DFT results

r²SCAN gives Sc3Au2AlZn3 (space group Cm) (remark: doubtful: the cell and its end members may not have kept one structure) a formation energy referenced to the C2/m phases of Sc₃Au₂Zn₄ and Sc₃Au₂Al₄ of -11.03 meV per atom.